A-type La2O3, substitutional yttrium impurity at the lanthanum site (Y_La), charge -1, spin 1/2, about Cs symmetry, nucleus: La with 7 O at 2.32 to 2.75 Å, 3.87 Å from the atom with the most spin; HSE06 hybrid DFT (remark: hardly checked against measurements for such a metal; the defect's images may have set the spin's place; the orbital term is left out, and may be large; the isotropic part lacks core polarization); ¹³⁹La Fermi contact hyperfine coupling 14.7 MHz; lanthanum-139 axial hyperfine parameter b (with A∥ = a + 2b) 0.36 MHz